DFT results

amorphous oxide of In and Ga in the atomic ratio 1:5, O atom (bonded to 1 In and 2 Ga at 1.84 to 2.04 Å), sample 3, generated by quenching, no defect introduced
functional: HSE06 on r2SCAN geometries
remark: such values missed their lab check; a learned potential made the glass
¹⁷O QCC (C_Q): 5.43 MHz

amorphous oxide of Ga and Zn in the atomic ratio 1:1, O atom (bonded to 3 Ga and 1 Zn; to 2 Ga and 1 Zn without the defect; 2.62 Å from the defect) at interstitial H (charge -1; as H on metal; nearest metals Ga at 1.6 Å, Zn at 2.2 Å, Ga at 2.5 Å, Zn at 2.9 Å and Zn at 3.0 Å)
functional: LAK on r2SCAN geometries
remark: such values missed their lab check; a learned potential made the glass; usually not the lowest form at this charge
¹⁷O QCC (C_Q): 2.56 MHz

a-InGaZnO (In:Ga:Zn = 4:1:1), O atom (bonded to 2 In and 1 Ga; 3.05 Å from the defect) at an O vacancy (charge 0; the missing O was bonded to 3 In; nearest metals In at 1.7 Å, In at 2.1 Å, In at 2.5 Å, In at 3.1 Å and In at 3.1 Å)
functional: r²SCAN
remark: such values missed their lab check; a learned potential made the glass; it may ionize in a larger cell
¹⁷O QCC (C_Q): 6.09 MHz
electric field gradient asymmetry parameter: 0.10

amorphous oxide of In and Zn in the atomic ratio 1:2, O atom (bonded to 2 In and 2 Zn; 3.00 Å from the defect) at an O vacancy (charge 0; the missing O was bonded to 2 In and 2 Zn; nearest metals In at 1.5 Å, Zn at 1.9 Å, Zn at 2.4 Å, In at 2.5 Å and Zn at 2.9 Å)
functional: r²SCAN
remark: such values missed their lab check; a learned potential made the glass; includes a lasting rearrangement of the glass
¹⁷O QCC (C_Q): -2.48 MHz
electric field gradient asymmetry parameter: 0.08